First-principles data

1. pseudowollastonite (CaSiO3) in C2/c, Cl on O's site, site 8f at 0.15 0.15 0.19, in the growth that favours it most: r2SCAN with HSE06 band edges E_form at the VBM (q = +1) -1.78 eV, E_form at the VBM (q = 0) 3.43 eV, E_form at the VBM (q = -1) 7.67 eV
2. ZrSe₃ (zirconium triselenide) in Cmcm, (010) surface, terminated by 2 Se, with Zr beneath, from the bulk band edges: HSE06 E_vac − E_CBM 4.77 eV
3. rock-salt ScN in Fm-3m, N vacancy, in the growth that favours it most: r2SCAN with HSE06 band edges (remark: further charges may be stable; Its formation energy is below zero at every Fermi level, so either the crystal takes up this defect in bulk, or a competing phase that would limit it isn't listed) formation energy with the Fermi level at midgap -1.40 eV
4. Tb₂SiCl₂ in P3̄m1, missing Si atom (v_Si): HSE06 (remark: further charges may be stable; 4f levels left out) (+2/+1) CTL above the VBM 0.15 eV, (+2/+1) CTL below the CBM 0.03 eV, (+1/0) CTL above the VBM 0.19 eV, (+1/0) CTL below the CBM 0.00 eV
5. bixbyite yttrium sesquioxide, F on the O site (F_O): HSE06 (+1/-1) CTL above the VBM 5.08 eV, (+1/-1) CTL below the CBM 0.57 eV
6. YSc3Se6 in P21/m, Mg on Sc's site, site 2e at 0.17 0.25 0.6, in the growth that favours it most: r2SCAN with HSE06 band edges E_form at the VBM (q = 0) 0.48 eV, E_form at the VBM (q = -1) 0.50 eV
7. Y₂HfIr₃ in P4/mmm, (100) surface, terminated by a half-occupied layer of Ir, with Y₂Hf beneath: r²SCAN tensile surface stress τ averaged over in-plane directions 0.9 N/m
8. SrCuV₂O₇ in Pnma, (100) surface, O-terminated, with O and V beneath: r²SCAN filled surface-state level above Ev 0.36 eV, tensile surface stress τ averaged over in-plane directions 0.9 N/m
9. CaHfTi2O7 in P-1, Al on Ti's site, site 2i at 0.37 0.13 0.75: HSE06 (+1/0) CTL above the VBM 0.71 eV, (+1/0) CTL below the CBM 3.92 eV, (0/-1) CTL above the VBM 0.80 eV, (0/-1) CTL below the CBM 3.83 eV
10. Rb₂PtC₂ in P3̄m1, (101̄0) surface, Rb-terminated, with PtC₂ beneath, from the bulk band edges: r²SCAN (remark: The ionisation energy lies outside the usual range, so it may be wrong) ionisation energy 1.76 eV
11. Bi₂Sb₆Te₉ in R3̄m, random mixed crystal: r2SCAN+rVV10 average NN distance d(Bi–Bi) 3.06 Å, mean first-shell distance R for Bi–Sb pairs 2.98 Å, mean first-shell distance R for Bi–Te pairs 3.14 Å, average NN distance d(Sb–Sb) 2.91 Å, mean first-shell distance R for Sb–Te pairs 3.09 Å
12. PdTe₂Se₂ in C2/m: r2SCAN+rVV10 E_exf per unit area 24.0 meV/Å^2, energy per atom required to isolate a layer from the bulk 100 meV/atom, monolayer density of states at the Fermi level 0.46 per eV per atom, monolayer work function 5.01 eV, monolayer thickness t (top to bottom atomic plane) 3.78 Å
13. zinc-blende carborundum, Sn on the Si site (Sn_Si), in the growth regime where the defect forms most readily: r2SCAN with HSE06 band edges formation energy with the Fermi level at midgap 2.47 eV
14. YCuP₂ in P4/nmm, (112) surface, P-terminated, with Y beneath: r²SCAN outward displacement of the outermost P atoms relative to the slab centre 0.16 Å
15. CaO₂ (calcium dioxide) in C2/c, Cl on the O site (Cl_O): HSE06 (+1/0) CTL above the VBM 1.59 eV, (+1/0) CTL below the CBM 3.71 eV, (0/-1) CTL above the VBM 2.02 eV, (0/-1) CTL below the CBM 3.28 eV
16. LiBeN in P2₁/c, Cu on the Be site (Cu_Be): r2SCAN with HSE06 band edges (+1/0) CTL above the VBM 0.81 eV, (+1/0) CTL below the CBM 3.09 eV, (0/-1) CTL above the VBM 2.14 eV, (0/-1) CTL below the CBM 1.76 eV